First-principles data

A C atom (bonded to N and 3 C; C-N 1.50 Å, C-C 1.52 to 1.53 Å) of intact adsorbed W(NtBu)2(NMe2)2 on pristine (0001) facet of α-phase Al2O3 (θ = 0.73 nm⁻²) was studied in r2SCAN on r2SCAN+rVV10 geometries, where its Bader charge of C (ground state) equals 0.37 e, its Bader charge of C (with the core hole, counting its charge) equals -0.70 e and its adsorbate's gain of Bader electrons with the core hole (which overstates the charge transfer) equals 0.15. polar o-ZrO2 co-doped on the cation sublattice with Sr (3.12%) and Mo (3.12%) (unstressed, disorder represented by a single Zr30SrMoO64 quasirandom cell) was studied in DFT-LDA (remark: not checked against measurements), where its mean optical permittivity equals 5.61. A Fe dopant on a Ga site (FeGa) in ZnGaInO4 (space group P2/m) (Ga and Zn ordered in rows, charge +1, spin 2, about Cs symmetry, nucleus: O with 1 Fe at 1.89 Å, 1 Ga at 1.92 Å and 1 Zn at 2.02 Å, 1.89 Å from the atom with the most spin, mean of 2 alike) was studied in PBEsol on HSE06 geometries, where its isotropic ¹⁷O hyperfine coupling a equals -11.6 MHz, its axial ¹⁷O hyperfine coupling b (A∥ = a + 2b) equals -1.54 MHz, its quadrupole coupling eQVzz/h of ¹⁷O equals 4.47 MHz and its net spin on the atom (in its Voronoi cell) equals 0.178 electrons. Within r2SCAN+rVV10, the reaction GaH(g) + H* → GaH2* (insertion in a surface bond) at a surface Al atom on H-covered AlN(0001) (H on three top atoms in four, 1.00 nm² cell) (remark: not checked against measurements) is found to have an adsorption energy before reaction (negative if bound) of -2.95 eV and a reaction energy (from the separated reactants to the product) of -2.95 eV.